According to r2SCAN+rVV10, atomic N adsorbed on GaN(10-10), with one OH on each top Ga and one H on each top N (coverage of 1.01 nm⁻²) (remark: at best metastable, as a reacted form is lower in r2SCAN+rVV10; a bond of the surface opens) has a shortest bond from adsorbate N to surface Ga of 1.87 Å and a shortest bond from adsorbate N to surface N of 1.38 Å.